Simulation summary

Task: estimate the r2SCAN+D3(BJ)-ATM result for an ultrathin sheet of tin sesquioxide (Sn<sub>2</sub>O<sub>3</sub>) (space group C2/m, No. 12) (2-layer slab).
Answer: ionization energy 5.46 eV

Q: What does r²SCAN give for the RbPtO<sub>6</sub>I(11-20) surface (space group P312, No. 149) (film 7.8 angstroms in thickness)?
A: The ionization energy is 6.32 eV.

Task: estimate the PBEsol result for the (001) surface of Ca2SiO4 (space group C2/c) (14.9 Å film).
Answer: ionization energy 6.59 eV

Task: estimate the PBEsol result for the (100) surface of NaMg2AlS4 (space group I-42m) (6.0 Å film).
Answer: ionization energy 5.74 eV

Task: estimate the SCAN result for the (001) face of CaBi<sub>2</sub>O<sub>4</sub> (calcium bismuth oxide) (space group C2/m, No. 12) (film 18.3 angstroms in thickness).
Answer: ionization energy 5.82 eV

Q: What does r²SCAN give for the (100) face of Sr<sub>2</sub>MgZnBi<sub>4</sub> intermetallic (space group I-4m2, No. 119) (film 4.5 angstroms in thickness)?
A: The ionization energy is 4.11 eV.

Q: What does LDA give for the (100) face of YSc<sub>2</sub>N<sub>3</sub> (yttrium scandium nitride) (space group P4/nmm, No. 129) (film 9.8 angstroms in thickness)?
A: The ionization energy is 3.13 eV.

Task: estimate the r²SCAN result for the (110) surface of Ta2Se3 (space group P21/m) (5.9 Å film).
Answer: ionization energy 4.45 eV

Task: estimate the r2SCAN+D3(BJ) result for the (010) surface of K2PdF3Br (space group Amm2) (9.9 Å film).
Answer: ionization energy 5.40 eV

Q: What does r2SCAN+D3(BJ)-ATM give for the (0001) surface of RbMo3Se3 (space group P63/m) (8.9 Å film)?
A: The ionization energy is 4.49 eV.

Task: estimate the HSE03 result for an ultrathin sheet of Zr<sub>2</sub>TiS<sub>4</sub>Se<sub>2</sub> (space group Cm, No. 8) (2-layer slab) (remark: doubtful).
Answer: ionization energy 6.25 eV

Q: What does HSE06 give for the (010) face of scandium(III) sulfide (Sc<sub>2</sub>S<sub>3</sub>) (space group C2/c, No. 15) (film 16.3 angstroms in thickness)?
A: The ionization energy is 6.28 eV.

Task: estimate the PBEsol result for the B<sub>2</sub>NP(100) surface (space group Pmn2<sub>1</sub>, No. 31) (film 10.0 angstroms in thickness).
Answer: ionization energy 5.41 eV

Q: What does HSE06 give for the (11-20) face of Y<sub>2</sub>LuScO<sub>6</sub> (yttrium lutetium scandium oxide) (space group P-6m2, No. 187) (film 5.4 angstroms in thickness)?
A: The ionization energy is 5.25 eV.

Q: What does rVV10 give for a sheet of Mo2S2SeTe (space group C2/m) (1 layer) (remark: doubtful)?
A: The ionization energy is 5.20 eV.

Q: What does r²SCAN give for the (110) face of SrBiF<sub>5</sub> (strontium bismuth fluoride) (space group C2/c, No. 15) (film 8.4 angstroms in thickness)?
A: The ionization energy is 7.27 eV.